Computed values

crystalline CoCl2 (space group R-3m), etch reaction CoCl2(s) + HCOOH(g) → CoCl(HCOO)(g) + HCl(g) by rev-vdW-DF2//r2SCAN+rVV10 (remark: only r2SCAN+rVV10 has a lab check's verdict) => overall reaction energy per atom removed 2.22 eV
F-terminated m-HfO2(-111) (18.3 F nm⁻²), reaction Hf* + 4 F* + CH3COOH(g) → Hf vacancy + HfF3(CH3COO)(g) + HF(g) at a top Hf atom (originally bonded to already come out onto the surface, 6.3 Å from its site, and has 6 F), rebuilt surface structure, A_cell = 1.31 nm² by ωB97M-V//r2SCAN+rVV10 (remark: r2SCAN+rVV10 missed its lab check on which materials etch; the surface has many rebuilt forms, and lower ones may exist; the surface is metastable, as it has a lower form) => overall reaction energy per atom removed 2.98 eV
(0001) surface of LaF3, reaction La* + 3 F* + 2 NH3(g) → La vacancy + LaF3(NH3)2(g) at a top La atom (originally bonded to 9 F), 1.33 nm^2 surface supercell by r2SCAN+rVV10 (remark: not checked against measurements) => overall reaction energy per atom removed 4.53 eV
SnF4(001), reaction Sn* + 4 F* + 3 Sn(acac)2(g) → Sn vacancy + SnF(acac)3(g) + 3 SnF(acac)(g) at a top Sn atom (originally bonded to 6 F), 1.65 nm² cell by ωB97M-V//r2SCAN+rVV10 (remark: r2SCAN+rVV10 missed its lab check on which materials etch) => overall reaction energy per atom removed 3.41 eV
GaF3(01-12) at its fivefold site, reaction Ga* + 3 F* + 2 Si(CH3)3(OCH3)(g) → Ga vacancy + GaF(OCH3)2(g) + 2 SiF(CH3)3(g) at a top Ga atom (originally bonded to 5 F), 2.01 nm² cell by rev-vdW-DF2//r2SCAN+rVV10 (remark: r2SCAN+rVV10 missed its lab check on which materials etch) => overall reaction energy per atom removed 3.14 eV
β-ZrF4 (100) facet, reaction Zr* + 4 F* + 3 HI(g) → Zr vacancy + ZrFI3(g) + 3 HF(g) at a top Zr atom (originally bonded to 6 F), 1.54 nm^2 surface supercell by ωB97M-V//r2SCAN+rVV10 (remark: r2SCAN+rVV10 missed its lab check on which materials etch) => overall reaction energy per atom removed 4.55 eV
crystalline CuCl2 (space group C2/m), etch reaction CuCl2(s) + 2 THF(g) → CuCl2(THF)2(g) by HSE06-D3(BJ)//r2SCAN+rVV10 (remark: only r2SCAN+rVV10 has a lab check's verdict) => overall reaction energy per atom removed 0.51 eV
(110) surface of NiF2, reaction Ni* + 2 F* + HCl(g) → Ni vacancy + NiFCl(g) + HF(g) at a top Ni atom (originally bonded to 5 F), 1.20 nm^2 surface supercell by r2SCAN+rVV10 (remark: this method missed its lab check on which materials etch) => overall reaction energy per atom removed 5.07 eV
bulk BaF2 (space group Fm-3m), etch reaction BaF2(s) + HI(g) → BaFI(g) + HF(g) by HSE06-D3(BJ)//r2SCAN+rVV10 (remark: only r2SCAN+rVV10 has a lab check's verdict) => overall reaction energy per atom removed 3.48 eV
(0001) surface of fluorinated α-Al2O3, 15.3 F atoms/nm², reaction Al* + 3 F* + 2 SiI4(g) → Al vacancy + AlFI2(g) + 2 SiFI3(g) at a top Al atom (originally bonded to 3 O and 3 F), 1.37 nm^2 surface supercell by rev-vdW-DF2//r2SCAN+rVV10 (remark: r2SCAN+rVV10 missed its lab check on which materials etch) => overall reaction energy per atom removed 3.69 eV
LaCl3(10-10), reaction La* + 3 Cl* + 2 iPrOH(g) → La vacancy + LaCl(OiPr)2(g) + 2 HCl(g) at a top La atom (originally bonded to 8 Cl), 1.96 nm² cell by rev-vdW-DF2//r2SCAN+rVV10 (remark: r2SCAN+rVV10 missed its lab check on which materials etch) => overall reaction energy per atom removed 5.33 eV
amorphous HfF4, reaction Hf* + 4 F* + Zn(C2H5)2(g) → Hf vacancy + HfF3(C2H5)(g) + ZnF(C2H5)(g) at a top Hf atom (originally bonded to 6 F), 1.39 nm² cell by rev-vdW-DF2//r2SCAN+rVV10 (remark: r2SCAN+rVV10 missed its lab check on which materials etch; one site of one small amorphous model) => overall reaction energy per atom removed 3.23 eV
MgF2(110), reaction Mg* + 2 F* + HNMe2(g) → Mg vacancy + MgF(NMe2)(g) + HF(g) at a top Mg atom (originally bonded to 5 F), 1.58 nm² cell by rev-vdW-DF2//r2SCAN+rVV10 (remark: r2SCAN+rVV10 missed its lab check on which materials etch) => overall reaction energy per atom removed 6.82 eV
F-terminated m-ZrO2(-111) (18.0 F nm⁻²), reaction Zr* + 4 F* + TMEDA(g) → Zr vacancy + ZrF4(TMEDA)(g) (TMEDA = tetramethylethylenediamine) at a top Zr atom (originally bonded to already come out onto the surface, 6.4 Å from its site, and has 6 F), rebuilt surface structure, A_cell = 1.33 nm² by RPBE//r2SCAN+rVV10 (remark: not checked against measurements; the surface has many rebuilt forms, and lower ones may exist; the surface is metastable, as it has a lower form) => overall reaction energy per atom removed 0.00 eV
amorphous form of AlOF, reaction Al* + 3 F* + SiI4(g) → Al vacancy + AlF2I(g) + SiFI3(g) at a top Al atom (originally bonded to 4 F and 2 O), rebuilt surface structure, A_cell = 1.39 nm² by RPBE//r2SCAN+rVV10 (remark: r2SCAN+rVV10 missed its lab check on which materials etch; one site of one small amorphous model) => overall reaction energy per atom removed 2.83 eV
(111) surface of SrF2, reaction Sr* + 2 F* + pyridine(g) → Sr vacancy + SrF2(py)(g) (py = pyridine) at a top Sr atom (originally bonded to 7 F), 1.29 nm^2 surface supercell by r2SCAN+rVV10 (remark: not checked against measurements) => overall reaction energy per atom removed 5.84 eV
α-AlF3 (01-12) surface with one additional AlF3 unit on it, reaction Al* + 3 F* + 2 Ga(NMe2)3(g) → AlF(NMe2)2(g) + 2 GaF(NMe2)2(g) at the added Al atom (originally bonded to 5 F), 1.92 nm^2 surface supercell by r2SCAN+rVV10 (remark: this method missed its lab check on which materials etch) => overall reaction energy per atom removed 4.05 eV
β-ZrF4 (-111) facet, reaction Zr* + 4 F* + 2 CH3OH(g) → Zr vacancy + ZrF2(OCH3)2(g) + 2 HF(g) at a top Zr atom (originally bonded to 6 F), 1.80 nm^2 surface supercell by RPBE//r2SCAN+rVV10 (remark: r2SCAN+rVV10 missed its lab check on which materials etch) => overall reaction energy per atom removed 1.45 eV
YF3(010), reaction Y* + 3 F* + 2 C2H6(g) → Y vacancy + YF(C2H5)2(g) + 2 HF(g) at a top Y atom (originally bonded to 8 F), 1.66 nm² cell by r2SCAN+rVV10 (remark: this method missed its lab check on which materials etch) => overall reaction energy per atom removed 11.98 eV
fluorinated wurtzite ZnO (10-10) surface with an F coverage of 11.9 nm⁻², reaction Zn* + 2 F* + Hhfac(g) → Zn vacancy + ZnF(hfac)(g) + HF(g) at a top Zn atom (originally bonded to 4 F and 1 O), 1.34 nm^2 surface supercell by HSE06-D3(BJ)//r2SCAN+rVV10 (remark: r2SCAN+rVV10 missed its lab check on which materials etch; the surface is metastable, as it has a lower form) => overall reaction energy per atom removed 2.07 eV
(10-14) surface of MgCl2, reaction Mg* + 2 Cl* + CH4(g) → Mg vacancy + MgCl(CH3)(g) + HCl(g) at a top Mg atom (originally bonded to 5 Cl), 1.56 nm^2 surface supercell by RPBE//r2SCAN+rVV10 (remark: r2SCAN+rVV10 missed its lab check on which materials etch) => overall reaction energy per atom removed 4.08 eV
F-terminated m-ZrO2(-111) (18.0 F nm⁻²), reaction Zr* + 4 F* + 4 Sn(acac)2(g) → Zr vacancy + Zr(acac)4(g) + 4 SnF(acac)(g) at a top Zr atom (originally bonded to already come out onto the surface, 6.4 Å from its site, and has 6 F), rebuilt surface structure, A_cell = 1.33 nm² by r2SCAN+rVV10 (remark: this method missed its lab check on which materials etch; the surface has many rebuilt forms, and lower ones may exist; the surface is metastable, as it has a lower form) => overall reaction energy per atom removed 1.69 eV
δ-ZnCl2(100), reaction Zn* + 2 Cl* + 2 CO(g) → Zn vacancy + ZnCl2(CO)2(g) at a top Zn atom (originally bonded to 4 Cl), 1.82 nm² cell by r2SCAN+rVV10 (remark: not checked against measurements) => overall reaction energy per atom removed 2.05 eV
bulk In2O3 (space group Ia-3), etch reaction 1/2 In2O3(s) + 3 HCl(g) + 2 N2H4(g) → InCl3(N2H4)2(g) + 1.5 H2O(g) by RPBE//r2SCAN+rVV10 (remark: only r2SCAN+rVV10 has a lab check's verdict) => overall reaction energy per atom removed -2.78 eV